Calculated properties

Formula  Space group  Functional  Absorption cross section per unit volume of a small sphere in water from 400 to 700 nm [μm²/μm³]  Absorption cross section per unit volume of a small sphere in water from 700 to 1350 nm [μm²/μm³]
ZrNb3C4  R-3m  r²SCAN  17  8.0
La5PTe5  C2/m, monoclinic  r2SCAN+rVV10  6.7  11